At the HLE17 level, the (11-20) facet of KNCO in R3m (6.2 Å thick layer) shows a computed Eg of 5.43 eV.
At the DFT-HSE06 level, the (100) facet of ZrRuAl in Cmcm (6.1 Å thick layer) shows a computed Eg of 0.00 eV.
According to HISS, Pd2Si in Fm-3m has a computed Eg of 0.00 eV. Experiment gives Pd2Si (P-62m) a band gap of 0 eV (a metal, no gap).
At the HISS level, the (10-10) facet of V2GaC MAX phase (10.0 Å thick layer) shows a computed Eg of 0.00 eV.
According to r2SCAN+rVV10, the (100) facet of Ga2BN2P in Imm2 (9.6 Å thick layer) has a computed Eg of 1.92 eV.
According to HISS, MgScZnIn in F-43m has a computed Eg of 0.00 eV.
According to r2SCAN+SOC, the (11-20) facet of BaMgAuZn in R3m (9.4 Å thick layer) has a computed Eg of 0.00 eV.
According to HSEsol, NiAlGe in F-43m has a computed Eg of 0.00 eV.
At the HSE12s level, the (11-20) facet of Ca2Au2PSb in P3m1 (4.4 Å thick layer) shows a computed Eg of 1.00 eV.
At the DFT-HSE06 level, ordered Sn0.75Ge0.25Se in P4/mmm shows a computed Eg of 0.00 eV.
At the HISS level, Ti2Ru3Ni2Al3 in P4mm shows a computed Eg of 0.00 eV.
According to MS-B86bl, CdSnSCl2 in Cmcm has a computed Eg of 2.71 eV. Experiment gives CdSnSCl2 (orthorhombic) a band gap of 2.87 eV.